Simulation summary

r²SCAN+rVV10 run on LiF·2H2O in No. 122 finished: magnetic moment = 0.0 μB/atom
r²SCAN+rVV10 run on PdRb2I5Br in No. 42 finished: magnetic moment = 0.0 μB/atom
DFT (r2SCAN) run on Fe7CoN in I-4m2 finished: magnetic moment = 2.3 μB/atom
r²SCAN+rVV10 run on Na2GdAcTe4 in Cccm finished: magnetic moment = 0.0 μB/atom